According to LAK on r2SCAN geometries, an In atom (bonded to 5 O; to 6 O without the defect; 2.53 Å from the defect) at an O vacancy (charge +2; the missing O was bonded to 1 In, 1 Ga and 1 Zn; nearest metals Zn at 2.4 Å, In at 2.5 Å, Ga at 2.8 Å, Zn at 3.1 Å and Zn at 3.3 Å) in amorphous In-Ga-Zn-O (In:Ga:Zn = 1:3:2) (remark: such values missed their lab check, which had only other elements; a learned potential made the glass; the sign means little, as η is near 1) has a nuclear quadrupole interaction constant C_Q(¹¹⁵In) of 133 MHz. At the LAK on r2SCAN geometries level, an In atom (bonded to 5 O at 2.06 to 2.25 Å) in amorphous InGaZnO4 of low density (5.24 g/cm³) (defect-free, quenched sample 5) (remark: such values missed their lab check, which had only other elements; a learned potential made the glass) shows a nuclear quadrupole interaction constant C_Q(¹¹⁵In) of -165 MHz. At the r²SCAN level, an In atom (bonded to 5 O; 3.88 Å from the defect) at interstitial H (charge -1; as H on metal; nearest metals Zn at 1.7 Å, Zn at 1.8 Å, In at 2.2 Å, Zn at 3.3 Å and Zn at 3.3 Å) in amorphous In-Zn oxide (In:Zn = 1:1) (remark: such values missed their lab check, which had only other elements; a learned potential made the glass; usually not the lowest form at this charge; includes a lasting rearrangement of the glass; the sign means little, as η is near 1) shows a nuclear quadrupole interaction constant C_Q(¹¹⁵In) of -103 MHz and an electric field gradient asymmetry parameter of 0.90. At the r²SCAN level, an In atom (neighbours O at 2.11, 2.13, 2.15 and 2.25 Å; H at 1.85 Å; nearest metal Ga at 3.20 Å; 1.65 Å from the defect) at an O vacancy holding one H (charge -1; as H on metal; the missing O was bonded to 4 In; nearest metals In at 1.7 Å, In at 2.2 Å, In at 2.3 Å, In at 2.6 Å and In at 3.7 Å) in amorphous In-Ga-Zn-O (In:Ga:Zn = 5:1:6) (remark: such values missed their lab check, which had only other elements; a learned potential made the glass; it may ionize in a larger cell; metals trap two of the electrons, and in HSE06 such forms are almost never as stable as charge +1) shows a nuclear quadrupole interaction constant C_Q(¹¹⁵In) of 347 MHz and an electric field gradient asymmetry parameter of 0.55. According to LAK on r2SCAN geometries, an In atom (bonded to 5 O at 2.13 to 2.17 Å) in amorphous In-Ga-Zn-O (In:Ga:Zn = 4:1:1) (pristine, quenched model 1) (remark: such values missed their lab check, which had only other elements; a learned potential made the glass) has a nuclear quadrupole interaction constant C_Q(¹¹⁵In) of 209 MHz. At the HSE06 on r2SCAN geometries level, an In atom (bonded to 5 O; 3.73 Å from the defect) at interstitial H (charge -1; as a hydroxyl; nearest metals In at 2.6 Å, In at 2.7 Å, In at 2.8 Å, In at 2.8 Å and Zn at 3.1 Å) in amorphous In-Ga-Zn-O (In:Ga:Zn = 4:2:3) (remark: such values missed their lab check, which had only other elements; a learned potential made the glass; it may ionize in a larger cell; metals trap two of the electrons, and in HSE06 such forms are almost never as stable as charge +1; includes a lasting rearrangement of the glass) shows a nuclear quadrupole interaction constant C_Q(¹¹⁵In) of -117 MHz. At the r²SCAN level, an In atom (bonded to 6 O; 3.95 Å from the defect) at interstitial H (charge +1; as a hydroxyl; nearest metals Zn at 2.5 Å, In at 2.6 Å, In at 2.7 Å, In at 2.9 Å and In at 3.2 Å) in amorphous In-Ga-Zn oxide (In:Ga:Zn = 2:1:1) (remark: such values missed their lab check, which had only other elements; a learned potential made the glass; the sign means little, as η is near 1) shows a nuclear quadrupole interaction constant C_Q(¹¹⁵In) of -217 MHz and an electric field gradient asymmetry parameter of 0.93. At the HSE06 on r2SCAN geometries level, an In atom (bonded to 5 O; 2.94 Å from the defect) at an O vacancy (charge +2; the missing O was bonded to 3 In; nearest metals In at 2.5 Å, In at 2.7 Å, In at 2.8 Å, In at 2.9 Å and In at 3.6 Å) in a-In$_2$O$_3$ (remark: such values missed their lab check, which had only other elements; a learned potential made the glass) shows a nuclear quadrupole interaction constant C_Q(¹¹⁵In) of 199 MHz. At the HSE06 on r2SCAN geometries level, an In atom (bonded to 6 O; 3.77 Å from the defect) at an O vacancy holding two H (charge 0; as two H on metals; the missing O was bonded to 3 In; nearest metals In at 2.0 Å, In at 2.2 Å, In at 2.5 Å, Zn at 2.6 Å and In at 3.6 Å) in amorphous In-Ga-Zn oxide (In:Ga:Zn = 3:1:1) (remark: such values missed their lab check, which had only other elements; a learned potential made the glass) shows a nuclear quadrupole interaction constant C_Q(¹¹⁵In) of -352 MHz. According to r²SCAN, an In atom (with a share of the trapped electrons; neighbours O at 2.15, 2.23, 2.24, 2.27 and 2.31 Å; nearest metal In at 2.79 Å; 1.99 Å from the defect) at an O vacancy (charge 0; the missing O was bonded to 3 In and 1 Ga; nearest metals In at 1.7 Å, In at 2.0 Å, Ga at 2.2 Å, In at 2.7 Å and Ga at 3.3 Å) in In-Ga-O in the amorphous phase (In:Ga at. ratio 2:1) (remark: such values missed their lab check, which had only other elements; a learned potential made the glass; includes a lasting rearrangement of the glass) has a nuclear quadrupole interaction constant C_Q(¹¹⁵In) of -120 MHz and an electric field gradient asymmetry parameter of 0.51. According to LAK on r2SCAN geometries, an In atom (bonded to 5 O and 1 H; to 6 O without the defect; 2.14 Å from the defect) at an O vacancy holding one H (charge -1; as H on metal; the missing O was bonded to 4 In; nearest metals In at 2.2 Å, In at 2.2 Å, In at 2.2 Å, In at 2.3 Å and In at 3.6 Å) in amorphous In-Ga-Zn oxide (In:Ga:Zn = 10:1:1) (remark: such values missed their lab check, which had only other elements; a learned potential made the glass; it may ionize in a larger cell; metals trap two of the electrons, and in HSE06 such forms are almost never as stable as charge +1) has a nuclear quadrupole interaction constant C_Q(¹¹⁵In) of 227 MHz. At the r2SCAN with semicore states level, an In atom (bonded to 6 O at 2.13 to 2.37 Å) in amorphous In-Ga-Zn oxide (In:Ga:Zn = 1:1:2) (defect-free, quenched sample 3) (remark: such values missed their lab check, which had only other elements; a learned potential made the glass) shows a nuclear quadrupole interaction constant C_Q(¹¹⁵In) of -131 MHz. According to LAK on r2SCAN geometries, an In atom (bonded to 6 O; 3.41 Å from the defect) at interstitial H (charge +1; as a hydroxyl; nearest metals Ga at 2.3 Å, Zn at 2.5 Å, In at 2.5 Å, Ga at 2.6 Å and Zn at 2.9 Å) in amorphous In-Ga-Zn oxide (In:Ga:Zn = 2:1:2) (remark: such values missed their lab check, which had only other elements; a learned potential made the glass) has a nuclear quadrupole interaction constant C_Q(¹¹⁵In) of 335 MHz. According to r²SCAN, an In atom (bonded to 5 O and 1 H; to 6 O without the defect; 2.27 Å from the defect) at interstitial H (charge -1; as H on metal; nearest metals Ga at 1.5 Å, In at 2.3 Å, In at 2.5 Å, In at 3.3 Å and Ga at 3.4 Å) in amorphous In-Ga oxide (In:Ga = 3:1) (remark: such values missed their lab check, which had only other elements; a learned potential made the glass; usually not the lowest form at this charge; includes a lasting rearrangement of the glass) has a nuclear quadrupole interaction constant C_Q(¹¹⁵In) of 272 MHz and an electric field gradient asymmetry parameter of 0.53. At the LAK on r2SCAN geometries level, an In atom (bonded to 6 O at 2.07 to 2.27 Å) in In-Ga-O in the amorphous phase (In:Ga at. ratio 1:1) (pristine, quenched model 2) (remark: such values missed their lab check, which had only other elements; a learned potential made the glass) shows a nuclear quadrupole interaction constant C_Q(¹¹⁵In) of -194 MHz. At the r²SCAN level, an In atom (bonded to 6 O at 2.10 to 2.27 Å) in amorphous In-Ga-Zn-O (In:Ga:Zn = 2:2:1) (pristine, quenched model 8) (remark: such values missed their lab check, which had only other elements; a learned potential made the glass) shows a nuclear quadrupole interaction constant C_Q(¹¹⁵In) of 186 MHz and an electric field gradient asymmetry parameter of 0.52.